Computed values

With DFT-PBEsol, we obtain for the Zn$_{\mathrm{Si}}$ defect (site 2 of 2) in 4H-SiC in P6$_{3}$mc (on 1 of 16 sublattice sites) (remark: doubtful) a substitution energy of 4.2 eV.
Calculations on the Mo$_{\mathrm{In}}$ defect in hexagonal YInO$_{3}$ in P6$_{3}$cm (on 1 of 6 sublattice sites) with DFT-r2SCAN yield a substitution energy of 1.4 eV.